Computed values

formula  system  functional  remark  result
isolated system of one neutral arsenic atom and one neutral osmium atom  pair energy minus the sum of the isolated-atom energies, lowest state found  scalar-relativistic Hartree-Fock  not checked against measurements; lacks spin-orbit coupling, which matters here  E_int at R = 1.6 Å 12.47 eV; E_int at R = 1.8 Å 4.293 eV; E_int at R = 2 Å 1.056 eV
isolated system of one neutral xenon atom and one neutral hafnium atom  pair energy minus the sum of the isolated-atom energies, lowest state found  scalar-relativistic ωB97M-V  not checked against measurements; lacks spin-orbit coupling, which matters here  E_int at R = 2 Å 8.309 eV; E_int at R = 2.2 Å 4.131 eV; E_int at R = 2.4 Å 2.035 eV; E_int at R = 2.6 Å 1.017 eV; E_int at R = 2.8 Å 0.527 eV; E_int at R = 3 Å 0.287 eV
an isolated pair of neutral N and Os atoms  lowest electronic state found, relative to the separate atoms  scalar-relativistic PBE0  not checked against measurements; lacks spin-orbit coupling, which matters here  E_int at R = 0.8 Å 132.6 eV; E_int at R = 0.9 Å 72.36 eV; E_int at R = 1 Å 38.17 eV; E_int at R = 1.1 Å 18.35 eV; E_int at R = 1.2 Å 6.773 eV; E_int at R = 1.3 Å 0.183 eV
isolated system of one neutral carbon atom and one neutral silicon atom  pair energy minus the sum of the isolated-atom energies, lowest state found  scalar-relativistic LDA  not checked against measurements  E_int at R = 1.3 Å -0.928 eV; E_int at R = 1.4 Å -3.178 eV; E_int at R = 1.5 Å -4.537 eV
isolated system of one neutral phosphorus atom and one neutral titanium atom  pair energy minus the sum of the isolated-atom energies, lowest state found  scalar-relativistic PBE0  not checked against measurements  E_int at R = 0.15 Å 11365.5 eV; E_int at R = 0.2 Å 6509.6 eV; E_int at R = 0.25 Å 4145.0 eV; E_int at R = 0.3 Å 2819.6 eV; E_int at R = 0.35 Å 1924.3 eV; E_int at R = 0.4 Å 1352.0 eV
an isolated pair of neutral F and Y atoms  lowest electronic state found, relative to the separate atoms  scalar-relativistic MP2  not checked against measurements  E_int at R = 0.15 Å 11525.7 eV; E_int at R = 0.2 Å 6776.4 eV; E_int at R = 0.25 Å 4280.3 eV; E_int at R = 0.3 Å 2806.8 eV; E_int at R = 0.35 Å 1909.2 eV; E_int at R = 0.4 Å 1346.0 eV
an isolated pair of neutral Si and Xe atoms  lowest electronic state found, relative to the separate atoms  scalar-relativistic MP2  not checked against measurements  E_int at R = 1.6 Å 17.61 eV; E_int at R = 1.8 Å 8.313 eV; E_int at R = 2 Å 3.850 eV; E_int at R = 2.2 Å 1.724 eV; E_int at R = 2.4 Å 0.713 eV; E_int at R = 2.6 Å 0.237 eV
isolated system of one neutral aluminum atom and one neutral titanium atom  pair energy minus the sum of the isolated-atom energies, lowest state found  scalar-relativistic CCSD(T)  not checked against measurements; less sure, as one determinant describes the pair poorly  E_int at R = 0.8 Å 165.3 eV; E_int at R = 1.1 Å 46.30 eV
an isolated pair of neutral Kr atoms  lowest electronic state found, relative to the separate atoms  scalar-relativistic r2SCAN  this method missed its lab check on noble gases' repulsion below 80 eV  E_int at R = 1.3 Å 64.82 eV; E_int at R = 1.4 Å 47.75 eV; E_int at R = 1.5 Å 35.72 eV; E_int at R = 1.6 Å 27.20 eV; E_int at R = 1.8 Å 15.31 eV; E_int at R = 2 Å 8.530 eV
isolated system of one neutral selenium atom and one neutral osmium atom  pair energy minus the sum of the isolated-atom energies, lowest state found  scalar-relativistic MP2  not checked against measurements; lacks spin-orbit coupling, which matters here  E_int at R = 1.1 Å 126.9 eV; E_int at R = 1.2 Å 78.03 eV; E_int at R = 1.3 Å 47.17 eV; E_int at R = 1.4 Å 27.58 eV; E_int at R = 1.5 Å 15.10 eV; E_int at R = 1.6 Å 7.208 eV
isolated system of one neutral krypton atom and one neutral thallium atom  pair energy minus the sum of the isolated-atom energies, lowest state found  scalar-relativistic LDA  not checked against measurements  E_int at R = 0.8 Å 661.7 eV; E_int at R = 0.9 Å 408.9 eV; E_int at R = 1 Å 257.7 eV
isolated system of one neutral krypton atom and one neutral ruthenium atom  pair energy minus the sum of the isolated-atom energies, lowest state found  scalar-relativistic CCSD(T)  not checked against measurements  E_int at R = 1.6 Å 14.69 eV; E_int at R = 1.8 Å 6.299 eV; E_int at R = 2 Å 2.819 eV; E_int at R = 2.4 Å 0.758 eV; E_int at R = 2.6 Å 0.353 eV; E_int at R = 2.8 Å 0.165 eV
isolated system of one neutral beryllium atom and one neutral cadmium atom  pair energy minus the sum of the isolated-atom energies, lowest state found  scalar-relativistic r2SCAN  not checked against measurements  E_int at R = 0.125 Å 8806.7 eV; E_int at R = 0.15 Å 6400.4 eV; E_int at R = 0.2 Å 3796.3 eV; E_int at R = 0.25 Å 2432.1 eV; E_int at R = 0.3 Å 1608.8 eV; E_int at R = 0.35 Å 1098.6 eV
isolated system of one neutral beryllium atom and one neutral oxygen atom  pair energy minus the sum of the isolated-atom energies, lowest state found  scalar-relativistic PBE0  not checked against measurements  E_int at R = 1.2 Å -4.156 eV
isolated system of one neutral bromine atom and one neutral iridium atom  pair energy minus the sum of the isolated-atom energies, lowest state found  scalar-relativistic ωB97M-V  not checked against measurements  E_int at R = 0.35 Å 9192.5 eV; E_int at R = 0.4 Å 6312.7 eV; E_int at R = 0.45 Å 4454.2 eV; E_int at R = 0.5 Å 3175.0 eV; E_int at R = 0.6 Å 1663.7 eV; E_int at R = 0.7 Å 940.2 eV
isolated system of one neutral hydrogen atom and one neutral titanium atom  pair energy minus the sum of the isolated-atom energies, lowest state found  scalar-relativistic CCSD(T)  not checked against measurements; less sure, as one determinant describes the pair poorly  E_int at R = 1.3 Å -0.327 eV
isolated system of one neutral zinc atom and one neutral niobium atom  pair energy minus the sum of the isolated-atom energies, lowest state found  scalar-relativistic CCSD(T)  not checked against measurements; less sure, as one determinant describes the pair poorly  E_int at R = 1.5 Å 16.54 eV; E_int at R = 1.6 Å 11.09 eV
an isolated pair of neutral He and N atoms  lowest electronic state found, relative to the separate atoms  scalar-relativistic MP2  not checked against measurements  E_int at R = 1.2 Å 3.971 eV; E_int at R = 1.3 Å 3.455 eV; E_int at R = 1.4 Å 2.458 eV; E_int at R = 1.5 Å 1.734 eV; E_int at R = 1.6 Å 1.213 eV; E_int at R = 1.8 Å 0.580 eV
isolated system of one neutral gallium atom and one neutral thallium atom  pair energy minus the sum of the isolated-atom energies, lowest state found  scalar-relativistic Hartree-Fock  not checked against measurements  E_int at R = 0.8 Å 540.8 eV; E_int at R = 0.9 Å 338.5 eV; E_int at R = 1 Å 215.4 eV
isolated system of one neutral sodium atom and one neutral arsenic atom  pair energy minus the sum of the isolated-atom energies, lowest state found  scalar-relativistic PBE0  not checked against measurements  E_int at R = 0.5 Å 733.5 eV; E_int at R = 0.6 Å 432.4 eV; E_int at R = 0.7 Å 258.5 eV; E_int at R = 0.8 Å 153.5 eV; E_int at R = 0.9 Å 93.17 eV; E_int at R = 1 Å 58.54 eV
an isolated pair of neutral Co and Kr atoms  lowest electronic state found, relative to the separate atoms  scalar-relativistic CCSD(T)  not checked against measurements  E_int at R = 1.4 Å 18.88 eV; E_int at R = 1.6 Å 8.117 eV; E_int at R = 2 Å 2.007 eV; E_int at R = 2.4 Å 0.778 eV; E_int at R = 2.6 Å 0.626 eV; E_int at R = 2.8 Å 0.405 eV
isolated system of one neutral iron atom and one neutral thallium atom  pair energy minus the sum of the isolated-atom energies, lowest state found  scalar-relativistic Hartree-Fock  not checked against measurements  E_int at R = 0.8 Å 466.7 eV; E_int at R = 0.9 Å 291.2 eV
isolated system of one neutral fluorine atom and one neutral magnesium atom  pair energy minus the sum of the isolated-atom energies, lowest state found  scalar-relativistic Hartree-Fock  not checked against measurements; the basis may hold a barely bound electron too tightly  E_int at R = 0.125 Å 5770.6 eV
isolated system of one neutral iron atom and one neutral indium atom  pair energy minus the sum of the isolated-atom energies, lowest state found  scalar-relativistic r2SCAN  not checked against measurements  E_int at R = 0.7 Å 600.6 eV; E_int at R = 0.8 Å 363.3 eV; E_int at R = 0.9 Å 231.6 eV; E_int at R = 1 Å 150.2 eV; E_int at R = 1.1 Å 98.45 eV; E_int at R = 1.2 Å 64.24 eV